DFT results

crystal; space group; system; theory; remark; result; measured
Rb6NaLiSi8; P2_13, No. 198; no spin; r2SCAN+rVV10; -; "mass density 2.45 g/cm³; crystal binding energy relative to isolated atoms 3.03 eV atom⁻¹"; -
BaYScSn2Se(001) slab; Pmmn, No. 59; -; r2SCAN+rVV10; -; WF 1.53 eV; -
AgF2 (argentic fluoride); R-3m, No. 166; -; DFT (r2SCAN); the magnetic order is undecided; "largest local moment 0.58 μB; μ_0M_s 0.29 T; energy of the lowest non-ferromagnetic order relative to the ferromagnetic state 4 meV per magnetic atom"; AgF2 (orthorhombic, Pbca): ordered moment 0.66 μB (for Ag, 4.2 K)
LiCoAl2; Fm-3m, No. 225; -; hybrid DFT (HSE06); -; computed VBM–CBM gap 0.00 eV; -
Zr2BeAl3; R-3m, No. 166; -; DFT (r2SCAN); -; "mass density 4.55 g/cm³; E_hull (compound itself excluded from the hull) 9 meV per atom; crystal binding energy relative to isolated atoms 4.84 eV atom⁻¹; electronic density of states at the Fermi level N(E_F) 0.38 per eV per atom"; -
MgCd4Se5(132) slab; I-4, No. 82; -; r2SCAN+rVV10; -; γ_surf 0.51 J/m²; -
LiAl5Sb4Te2; C2, No. 5; -; r2SCAN+rVV10; -; E_hull (compound itself excluded from the hull) 38 meV per atom; -
Zn4Re2Te5O26; P-3, No. 147; -; hybrid DFT (HSE06); -; computed VBM–CBM gap 2.60 eV; -
LiScRuTe(111) slab; F-43m, No. 216; -; DFT (r2SCAN); may be polar; γ_surf 1.00 J/m²; -
Y3Pd2; P4/mbm; (201) surface; DFT (r2SCAN); -; γ_surf 1.11 J/m²; -
monoclinic GaAlO3(100) slab; C2/m, No. 12; -; DFT (r2SCAN); -; "E_ad of H2O on a metal(loid) cation -0.71 eV; E_ad of NH3 on a metal(loid) cation -0.87 eV; E_ads(H2O) − E_ads(NH3) on a metal or metalloid ion 0.16 eV"; -
KLa2AsSe2; P-3m1, No. 164; -; hybrid DFT (HSE06); -; computed VBM–CBM gap 1.53 eV; -
Ti8W17Al7(331) slab; Fm-3m, No. 225; -; DFT (r2SCAN); -; γ_surf 2.57 J/m²; -
Mg2SnGeN4; Pc, No. 7; -; hybrid DFT (HSE06); -; computed VBM–CBM gap 3.10 eV; -
Ba2MgS3; Pnma, No. 62; -; r2SCAN+rVV10; -; heat of formation -2.20 eV atom⁻¹; -
Mg2CdSb2; Ibca, No. 73; -; hybrid DFT (HSE06); -; computed VBM–CBM gap 0.96 eV; -
Mg11CdSb6N18; P1; -; DFT (r2SCAN); -; heat of formation -0.46 eV atom⁻¹; -
C3S2 (tricarbon disulfide); Cmce, No. 64; -; r2SCAN+rVV10; -; "shear modulus G 4 GPa; tensile modulus 10 GPa"; -
Ga3AlSb4; P-43m, No. 215; -; hybrid DFT (HSE06); -; "computed minimum direct band gap 1.09 eV; computed band gap with SOC 0.82 eV"; -
HgZnSi2As4; I-4, No. 82; -; DD-RSH-CAM with spin-orbit coupling; -; computed smallest vertical gap relative to the band gap E_g, both from DD-RSH-CAM 0.00 eV; -
Ni3Zn2Si; P4/mmm; -; DFT (r2SCAN); -; mean atomic volume 11.4 Å^3/atom; -
BaGe (barium monogermanide); I4_1/amd, No. 141; -; r2SCAN+rVV10; -; net magnetization 0.00 Bohr magnetons per atom; -
Ru8B3; P6_3/mmc, No. 194; -; DFT (r2SCAN); -; heat of formation -0.08 eV atom⁻¹; -
NaBe6Sc4Si12O36(20-21) slab; P6/m, No. 175; -; DFT (r2SCAN); -; WF 4.10 eV; -